Calculated properties

AlN, Ga_Al-Zn_Al, charge +1, spin 1, about Cs symmetry, nucleus: Al with 4 N at 1.87 to 1.91 Å, 1.91 Å from the atom with the most spin, mean of 2 alike
functional: PBEsol on HSE06 geometries
²⁷Al C_Q: 3.87 MHz
site spin magnetisation (Voronoi-cell integration): 0.001 electrons

alpha-Al2O3, C_O-Y_Al, charge +1, spin 1/2, about C1 symmetry, nucleus: Al with 5 O at 1.86 to 1.99 Å and 1 C at 2.10 Å, 2.1 Å from the atom with the most spin
functional: HSE06 hybrid DFT
remark: a lower, rearranged state exists
²⁷Al C_Q: -3.53 MHz
asymmetry parameter η: 0.68
site spin magnetisation (Voronoi-cell integration): 0.031 electrons
integrated s spin density inside the atomic PAW sphere: 0.005 electrons
spin-up minus spin-down p occupation in the atom's PAW sphere: 0.011 electrons
d-projected spin magnetization within the atom's PAW sphere: 0.007 electrons